otherwise H-terminated 4H-SiC(0001), reaction CH3* + H* → CH2* + H2(g) (elimination from an adsorbed fragment; the group's H leaves with the other site's H, and its C atom bonds to that site) at two neighbouring top atoms (Si-CH3 and Si-H), 0.98 nm² cell; r2SCAN+rVV10; newly formed C–Si bond distance in the final state 1.99 angstrom
a-SiO2 with 4.1 F/nm², ligand transfer F* + Si(CH3)4 → CH3* + SiF(CH3)3, which hands CH3 to a top Si atom (originally bonded to 3 O and 1 F), 1.45 nm² cell; r2SCAN+rVV10 (remark: one patch of a glass that a learned potential made); d(C–Si) of the new bond in the product 1.83 angstrom
Si(001)-(2×1) with all other surface sites capped by H, reaction C2H4(g) → C2H4* (addition to dangling bonds; one C atom bonds to each site) at the two atoms of one dimer (bare Si and bare Si), 2.36 nm² cell; r2SCAN+rVV10; r(C-Si) of the shorter of the two newly formed bonds in the final state 1.93 angstrom; interatomic distance of the longer of the two new C-Si bonds after the reaction 1.93 angstrom